DFT results

Within r2SCAN ΔSCF on r2SCAN+rVV10 geometries, a Br atom (no bond to the surface; accepting 2 H bonds from N) of reacted HBr (split into Br (with no bond to the surface) and H (on N)) on α-cristobalite SiO2(101) with 4.9 NH2 per nm² (coverage 0.61 per nm²) (remark: not checked against measurements; one of several forms of this termination; the surface is metastable, as it has a lower form; other products may be lower) is found to have a core-level Br 3d5/2 binding-energy shift (relative to Br bonded to H in gaseous HBr) of -5.92 eV, an initial-state part of the Br 3d5/2 shift (relative to Br bonded to H in gaseous HBr) of -4.18 eV and a final-state (screening) part of the Br 3d5/2 shift (relative to Br bonded to H in gaseous HBr) of -1.74 eV.
CH<sub>2</sub> adsorbed on C<sub>6</sub>H<sub>6</sub>-precovered Mo(110) with 1.7 C<sub>6</sub>H<sub>6</sub> per nm² (simulation cell of 1.75 nm² in the surface plane) was studied in optB88-vdW//rev-vdW-DF2 (remark: the same calculation in rev-vdW-DF2 missed its lab check on clean surfaces), where its formation energy (against CH4(g) and H2(g)) equals 0.26 eV.
Within HSE06, a near-interface V_Si in the HfO<sub>2</sub>/SiO<sub>2</sub>/Si(001) gate stack (upper Si(001)/SiO<sub>2</sub> interface 1, 3.0 Å into the Si, site with 4 Si bonding partners, E<sub>F</sub> at the VBM of Si, against Si) (remark: one site in one model; not converged with the cell's size; not checked against measurements) is found to have a formation energy (charge -2) of 5.78 eV.
Within RPBE ΔSCF on r2SCAN+rVV10 geometries, a Br atom (bonded to 2 Ti of the surface) of adsorbed atomic Br on clean C54-TiSi<sub>2</sub>(001) slab (0.64 nm⁻² coverage) (remark: its lab check passed, but had no case like this; the thin slab distorts; the surface is metastable, as it has a lower form; includes a rearrangement of the slab; a bond of the surface opens) is found to have a core-level Br 3d5/2 binding energy (from the Fermi level, calibrated to one measured line) of 69.16 eV.
The ligand transfer F* + SiHCl(CH3)2 → Cl* + SiHF(CH3)2, which hands Cl to a top Hf atom (originally bonded to 5 F and 1 O) on am-HfO<sub>2</sub> with 6.7 F per nm² of surface (lateral cell area of 1.19 nm²) was studied in r2SCAN+rVV10 (remark: this method missed its lab check on barriers; a higher saddle may lie on the way; a more strongly bound state lies off this path; one patch of a glass that a learned potential made; the barrier may be largely the molecule's release from another site; the surface is metastable, as it has a lower form), where its overall barrier (largest rise from any state to a later one, desorption included) equals 1.04 eV.
Within PBEsol, polar orthorhombic (Pca21) Hf0.5Zr0.5O2 with Sn on 6.25% of the cation sites ((111) film at -2% biaxial strain, one quasi-random Hf15Zr15Sn2O64 cell, single domain, axis 1 the long one and 3 along the polarization as counted from fluorite) (remark: not checked against measurements) is found to have an elastic constant C11 of 412 GPa, an elastic constant C22 of 397 GPa, an elastic constant C33 of 374 GPa, an elastic constant C23 of 135 GPa, an elastic constant C13 of 130 GPa and an elastic constant C12 of 173 GPa.
Within PBEsol, Ta at the Σ11 (332)[1-10] symmetric tilt grain boundary in fcc Cu (0.83 solute atoms per nm²) (remark: the same calculation in r2SCAN missed its lab check) is found to have a segregation energy from its most stable site in bulk Cu (negative if bound) (most stable site) of -0.45 eV.
A Ga atom (bonded to 4 O; 3.68 Å from the defect) at interstitial H (charge -1; as H on metal; nearest metals Zn at 1.7 Å, Zn at 1.7 Å, Ga at 2.6 Å, Ga at 3.0 Å and Zn at 3.6 Å) in In-Ga-Zn oxide (amorphous, 1:3:2 metal atomic ratio) was studied in r2SCAN (remark: such values missed their lab check; a learned potential made the glass; usually not the lowest form at this charge), where its quadrupole coupling C_Q of ⁷¹Ga equals 16.3 MHz and its field-gradient asymmetry η equals 0.41.